First-principles data

At the HSE06-D3(BJ)//r2SCAN+rVV10 with a CCSD(T) cluster correction level, the etch step (*O)3SiCl + HCl(g) + H2O(g) → (*O)2SiCl2 + *OH + H2O(g) (HCl breaking the Si-O back bond, with H2O as the proton's relay) on (101) surface of α-cristobalite SiO$_{2}$ with a single-silanol density of 4.9 nm⁻² (1.63 nm² cell) (remark: not checked against measurements; a proton is already shared or passed in the adsorbed state) shows an energy of co-adsorption of both molecules prior to reaction (exothermic negative) of -1.10 eV.